Simulation summary

Calculations on thermal atomic layer deposition of Mo on Mo(110) using Mo((CH₃)₃CN)2Cl₂ followed by O₂ (doses: 10 Pa for 2 s then 100 Pa for 10 s, with 5 s purges) with a mean-field microkinetic model on RPBE//rev-vdW-DF2 (worse than guessing on published processes) (remark: this model missed its lab check; the model has no sink for the precursor's carbon, so any that stays limits growth; saturation is unsure, as dense layers rebuild the surface; no growth of Mo, with solid C favoured; that may be false, as this functional puts deposition too far uphill) yield a net Mo growth per cycle (100 °C) of 0.00 atoms/nm² and a net Mo growth per cycle (200 °C) of 0.00 atoms/nm².